| Crystal | Symmetry | Case | Theory | Remark | Result |
|---|---|---|---|---|---|
| Bi₂Ge₃Te₆ | R3̄m | - | r²SCAN and r²SCAN+rVV10 | has imaginary modes | electronic permittivity 39.1; refractive index 6.26; birefringence 1.228; reflectance below the gap 0.525; electronic polarisability 73.4 Å³ per formula unit; highest polar longitudinal frequency 160 cm-1 |
| LaOsSi₃ | I4mm | - | r2SCAN meta-GGA | - | plasma energy 4.1 eV; root mean square Fermi speed 0.54 ×10⁶ m/s; states of both spins at Fermi level 0.41 per eV per atom; electron phonon coupling lambda 0.53; transport electron phonon coupling 0.54; phonon energy below which half of the transport coupling lies 19 meV |
| Rb₃Au₇ | Cmmm | holes | HSE06 + spin-orbit coupling | - | Seebeck coefficient at 900 K (doping 1e+18 per cm³) -2 μV/K; Seebeck coefficient at 900 K (doping 1e+19 per cm³) -2 μV/K; Seebeck coefficient at 900 K (doping 1e+20 per cm³) -2 μV/K; Seebeck coefficient at 900 K (doping 1e+21 per cm³) 2 μV/K |
| GaRhSe3 | Pnma | - | r²SCAN+rVV10 | - | rms displacement at 298 K (Se, a) 0.097 Å; rms displacement at 298 K (Se, b) 0.087 Å; rms displacement at 298 K (Se, c) 0.100 Å |